Relaxed structures from a DFT study of HCl adsorbed on Si-terminated tetragonal WSi2(112) precovered with 12.1 F per nm²

They can include metastable forms and reference structures, such as a clean host or a free molecule. Learned potentials proposed many of the starting structures, and made any amorphous part.

A slab (ClF15HSi60W24), relaxed in rev-vdW-DF2 with the first 48 atoms held:
101
Lattice="12.8777 0 0 -3.2607 9.6582 0 0 0 25" pbc="T T F"
Si 3.079 3.092 6
Si 9.518 3.092 6
Si -0.154 6.311 6
Si 6.285 6.311 6
Si 3.051 9.531 6
Si 9.49 9.531 6
Si 5.51 2.3 6.67
Si 11.949 2.3 6.67
Si 2.276 5.519 6.67
Si 8.715 5.519 6.67
Si -0.957 8.739 6.67
Si 5.482 8.739 6.67
W 1.479 1.485 7.322
W 7.918 1.485 7.322
W 4.685 4.705 7.322
W 11.124 4.705 7.322
W 1.451 7.924 7.322
W 7.89 7.924 7.322
Si 3.887 0.671 7.973
Si 10.326 0.671 7.973
Si 0.654 3.89 7.973
Si 7.093 3.89 7.973
Si 3.86 7.109 7.973
Si 10.299 7.109 7.973
Si 3.085 3.098 8.643
Si 9.524 3.098 8.643
Si -0.148 6.317 8.643
Si 6.29 6.317 8.643
Si 3.057 9.537 8.643
Si 9.496 9.537 8.643
W 5.493 2.283 9.294
W 11.932 2.283 9.294
W 2.26 5.503 9.294
W 8.699 5.503 9.294
W -0.973 8.722 9.294
W 5.465 8.722 9.294
Si 1.462 1.468 9.946
Si 7.901 1.468 9.946
Si 4.668 4.688 9.946
Si 11.107 4.688 9.946
Si 1.435 7.907 9.946
Si 7.874 7.907 9.946
Si 3.893 0.676 10.616
Si 10.332 0.676 10.616
Si 0.66 3.896 10.616
Si 7.099 3.896 10.616
Si 3.866 7.115 10.616
Si 10.304 7.115 10.616
W 3.064 3.073 11.247
W -0.172 6.304 11.227
W 6.266 6.279 11.201
W 9.52 3.107 11.28
W 3.052 9.528 11.286
W 9.486 9.527 11.277
Si -0.97 8.725 11.868
Si 5.49 2.299 11.993
Si 2.268 5.507 11.993
Si 8.715 5.527 11.989
Si 5.471 8.693 11.996
Si 11.906 2.291 12.053
Si 7.899 1.478 12.479
Si 11.146 4.735 12.626
Si 1.479 1.458 12.685
Si 4.69 4.705 12.684
Si 1.381 7.836 12.704
Si 7.847 7.885 12.749
W 10.32 0.65 13.142
W 3.895 0.659 13.138
W 0.7 3.925 13.234
W 7.173 3.946 13.206
W 3.892 7.165 13.235
W 10.335 7.201 13.157
Si 6.287 6.277 13.74
Si 3.07 3.207 13.782
Si -0.244 6.274 13.8
Si 9.305 2.728 13.881
Si 2.849 9.377 13.886
Si 9.434 9.56 13.884
Si -0.882 8.82 14.492
F 6.901 0.686 14.995
Si 4.721 1.997 15.001
Si 0.086 2.192 14.993
F 6.03 3.061 15.053
Si 8.506 5.001 15.123
F 2.84 6.15 15.092
F 9.29 6.487 15.066
F 6.117 9.386 15.119
Si 1.626 4.985 15.368
Si 5.106 8.068 15.36
F 9.921 4.208 15.507
F 11.717 2.341 16
F 1.226 1.714 16.057
F -0.896 8.661 16.098
F 6.146 7.128 16.191
F 0.643 5.846 16.33
F 2.408 4.13 16.484
F 7.785 5.01 16.538
F 4.51 1.803 16.561
F 4.144 8.447 16.581
Cl 8.826 8.841 17.147
H -2.913 9.405 17.4

A slab (ClF15HSi60W24), relaxed in rev-vdW-DF2 with the first 48 atoms held:
101
Lattice="12.8777 0 0 -3.2607 9.6582 0 0 0 25" pbc="T T F"
Si 3.079 3.092 6
Si 9.518 3.092 6
Si -0.154 6.311 6
Si 6.285 6.311 6
Si 3.051 9.531 6
Si 9.49 9.531 6
Si 5.51 2.3 6.67
Si 11.949 2.3 6.67
Si 2.276 5.519 6.67
Si 8.715 5.519 6.67
Si -0.957 8.739 6.67
Si 5.482 8.739 6.67
W 1.479 1.485 7.322
W 7.918 1.485 7.322
W 4.685 4.705 7.322
W 11.124 4.705 7.322
W 1.451 7.924 7.322
W 7.89 7.924 7.322
Si 3.887 0.671 7.973
Si 10.326 0.671 7.973
Si 0.654 3.89 7.973
Si 7.093 3.89 7.973
Si 3.86 7.109 7.973
Si 10.299 7.109 7.973
Si 3.085 3.098 8.643
Si 9.524 3.098 8.643
Si -0.148 6.317 8.643
Si 6.29 6.317 8.643
Si 3.057 9.537 8.643
Si 9.496 9.537 8.643
W 5.493 2.283 9.294
W 11.932 2.283 9.294
W 2.26 5.503 9.294
W 8.699 5.503 9.294
W -0.973 8.722 9.294
W 5.465 8.722 9.294
Si 1.462 1.468 9.946
Si 7.901 1.468 9.946
Si 4.668 4.688 9.946
Si 11.107 4.688 9.946
Si 1.435 7.907 9.946
Si 7.874 7.907 9.946
Si 3.893 0.676 10.616
Si 10.332 0.676 10.616
Si 0.66 3.896 10.616
Si 7.099 3.896 10.616
Si 3.866 7.115 10.616
Si 10.304 7.115 10.616
W 3.065 3.066 11.209
W -0.175 6.291 11.197
W 6.276 6.301 11.22
W 9.468 9.523 11.219
W 9.534 3.108 11.3
W 3.049 9.543 11.296
Si 11.938 2.303 11.91
Si 8.723 5.517 11.9
Si 5.488 2.3 11.997
Si 2.28 5.503 11.986
Si -0.978 8.722 11.963
Si 5.461 8.719 12.019
Si 7.937 1.506 12.538
Si 11.162 4.739 12.628
Si 1.318 7.786 12.745
Si 1.443 1.44 12.773
Si 4.648 4.656 12.764
Si 7.825 7.906 12.766
W 7.178 3.943 13.149
W 3.899 0.704 13.199
W 10.368 0.735 13.164
W 0.68 3.907 13.167
W 10.312 7.142 13.174
W 3.913 7.15 13.249
Si 6.266 6.257 13.747
Si 3.076 3.117 13.754
Si -0.192 6.265 13.82
Si 2.815 9.281 13.825
Si 9.457 9.494 13.762
Si 9.344 2.908 13.984
Si -0.597 2.184 14.518
Si 8.637 5.801 14.51
Si 5.158 1.85 15.016
F 6.677 0.87 15.124
F 6.095 3.231 15.091
F -0.426 9.289 15.094
F 6.065 9.415 15.146
F 10.13 3.674 15.242
F 2.782 6.027 15.162
Si -1.669 8.151 15.347
Si 1.675 4.755 15.371
Si 5.088 8.075 15.386
F -0.612 2.047 16.119
F 8.501 5.721 16.116
F 2.592 3.761 16.281
F 6.072 7.141 16.268
F -2.673 9.049 16.26
F 4.689 1.709 16.522
F 0.726 5.335 16.518
F -1.025 7.247 16.497
F 4.079 8.526 16.546
Cl 8.294 2.334 17.502
H 8.715 3.558 17.507

A slab (ClF15HSi60W24), relaxed in rev-vdW-DF2 with the first 48 atoms held:
101
Lattice="12.8777 0 0 -3.2607 9.6582 0 0 0 25" pbc="T T F"
Si 3.079 3.092 6
Si 9.518 3.092 6
Si -0.154 6.311 6
Si 6.285 6.311 6
Si 3.051 9.531 6
Si 9.49 9.531 6
Si 5.51 2.3 6.67
Si 11.949 2.3 6.67
Si 2.276 5.519 6.67
Si 8.715 5.519 6.67
Si -0.957 8.739 6.67
Si 5.482 8.739 6.67
W 1.479 1.485 7.322
W 7.918 1.485 7.322
W 4.685 4.705 7.322
W 11.124 4.705 7.322
W 1.451 7.924 7.322
W 7.89 7.924 7.322
Si 3.887 0.671 7.973
Si 10.326 0.671 7.973
Si 0.654 3.89 7.973
Si 7.093 3.89 7.973
Si 3.86 7.109 7.973
Si 10.299 7.109 7.973
Si 3.085 3.098 8.643
Si 9.524 3.098 8.643
Si -0.148 6.317 8.643
Si 6.29 6.317 8.643
Si 3.057 9.537 8.643
Si 9.496 9.537 8.643
W 5.493 2.283 9.294
W 11.932 2.283 9.294
W 2.26 5.503 9.294
W 8.699 5.503 9.294
W -0.973 8.722 9.294
W 5.465 8.722 9.294
Si 1.462 1.468 9.946
Si 7.901 1.468 9.946
Si 4.668 4.688 9.946
Si 11.107 4.688 9.946
Si 1.435 7.907 9.946
Si 7.874 7.907 9.946
Si 3.893 0.676 10.616
Si 10.332 0.676 10.616
Si 0.66 3.896 10.616
Si 7.099 3.896 10.616
Si 3.866 7.115 10.616
Si 10.304 7.115 10.616
W 3.065 3.067 11.211
W -0.176 6.289 11.199
W 6.275 6.301 11.216
W 9.469 9.523 11.216
W 9.533 3.106 11.299
W 3.049 9.543 11.301
Si 11.941 2.303 11.904
Si 8.722 5.517 11.894
Si 5.487 2.299 11.998
Si 2.28 5.504 11.987
Si -0.978 8.723 11.965
Si 5.462 8.72 12.015
Si 7.939 1.507 12.545
Si 11.154 4.731 12.647
Si 1.323 7.793 12.741
Si 1.445 1.442 12.782
Si 4.647 4.658 12.763
Si 7.826 7.903 12.765
W 7.177 3.946 13.146
W 3.902 0.706 13.204
W 10.374 0.733 13.159
W 0.677 3.911 13.17
W 10.309 7.138 13.168
W 3.916 7.155 13.253
Si 6.267 6.255 13.741
Si 3.075 3.119 13.758
Si -0.191 6.277 13.816
Si 2.811 9.281 13.842
Si 9.46 9.496 13.755
Si 9.34 2.903 13.988
Si -0.606 2.188 14.516
Si 8.645 5.793 14.506
Si 5.155 1.859 15.026
F 6.112 3.235 15.089
F -0.448 9.236 15.133
F 6.11 9.434 15.121
F 6.665 0.881 15.162
F 2.792 6.036 15.155
F 9.987 3.53 15.377
Si 1.675 4.774 15.368
Si -1.714 8.134 15.353
Si 5.13 8.09 15.373
F -0.602 2.044 16.115
F 8.507 5.761 16.104
F 6.128 7.151 16.232
F 2.571 3.781 16.294
F -2.714 9.045 16.258
F 4.676 1.772 16.531
F 0.725 5.379 16.508
F -1.157 7.172 16.51
F 4.167 8.567 16.552
H 0.513 7.473 17.874
Cl 1.421 8.371 18.078

A slab (ClF15HSi60W24), relaxed in rev-vdW-DF2 with the first 48 atoms held:
101
Lattice="12.8777 0 0 -3.2607 9.6582 0 0 0 25" pbc="T T F"
Si 3.079 3.092 6
Si 9.518 3.092 6
Si -0.154 6.311 6
Si 6.285 6.311 6
Si 3.051 9.531 6
Si 9.49 9.531 6
Si 5.51 2.3 6.67
Si 11.949 2.3 6.67
Si 2.276 5.519 6.67
Si 8.715 5.519 6.67
Si -0.957 8.739 6.67
Si 5.482 8.739 6.67
W 1.479 1.485 7.322
W 7.918 1.485 7.322
W 4.685 4.705 7.322
W 11.124 4.705 7.322
W 1.451 7.924 7.322
W 7.89 7.924 7.322
Si 3.887 0.671 7.973
Si 10.326 0.671 7.973
Si 0.654 3.89 7.973
Si 7.093 3.89 7.973
Si 3.86 7.109 7.973
Si 10.299 7.109 7.973
Si 3.085 3.098 8.643
Si 9.524 3.098 8.643
Si -0.148 6.317 8.643
Si 6.29 6.317 8.643
Si 3.057 9.537 8.643
Si 9.496 9.537 8.643
W 5.493 2.283 9.294
W 11.932 2.283 9.294
W 2.26 5.503 9.294
W 8.699 5.503 9.294
W -0.973 8.722 9.294
W 5.465 8.722 9.294
Si 1.462 1.468 9.946
Si 7.901 1.468 9.946
Si 4.668 4.688 9.946
Si 11.107 4.688 9.946
Si 1.435 7.907 9.946
Si 7.874 7.907 9.946
Si 3.893 0.676 10.616
Si 10.332 0.676 10.616
Si 0.66 3.896 10.616
Si 7.099 3.896 10.616
Si 3.866 7.115 10.616
Si 10.304 7.115 10.616
W 3.065 3.067 11.209
W -0.175 6.289 11.198
W 6.276 6.301 11.217
W 9.469 9.523 11.218
W 9.533 3.108 11.299
W 3.049 9.544 11.297
Si 11.939 2.302 11.907
Si 8.722 5.519 11.898
Si 5.489 2.302 11.997
Si 2.279 5.501 11.987
Si -0.977 8.723 11.963
Si 5.462 8.719 12.017
Si 7.939 1.508 12.542
Si 11.156 4.734 12.642
Si 1.322 7.79 12.741
Si 1.442 1.441 12.774
Si 4.649 4.658 12.764
Si 7.825 7.904 12.774
W 7.176 3.948 13.147
W 3.902 0.706 13.201
W 10.37 0.733 13.16
W 0.677 3.908 13.17
W 10.315 7.14 13.174
W 3.912 7.151 13.246
Si 6.265 6.259 13.746
Si 3.077 3.117 13.753
Si -0.186 6.27 13.816
Si 2.816 9.282 13.827
Si 9.458 9.493 13.761
Si 9.34 2.905 13.983
Si -0.604 2.182 14.519
Si 8.644 5.8 14.516
Si 5.166 1.852 15.019
F 6.683 0.886 15.143
F 6.104 3.235 15.101
F -0.426 9.301 15.086
F 2.778 6.022 15.168
F 6.052 9.419 15.152
F 10.021 3.57 15.338
Si -1.661 8.154 15.345
Si 1.677 4.748 15.37
Si 5.081 8.073 15.388
F -0.592 2.037 16.116
F 8.483 5.776 16.11
F 2.587 3.754 16.285
F 6.066 7.138 16.263
F -2.666 9.038 16.265
F 4.687 1.718 16.522
F 0.733 5.33 16.53
F -0.985 7.262 16.489
F 4.061 8.512 16.54
H -1.002 5.069 17.896
Cl 10.878 4.523 18.51
